compound  symmetry  method  ρ<sub>calc</sub> [g/cm³]  energy above the convex hull of competing phases [meV atom⁻¹]  cohesive energy per atom [eV per atom]
Li5 Ni7 O12  C2  DFT (r2SCAN)  5.26  15  4.59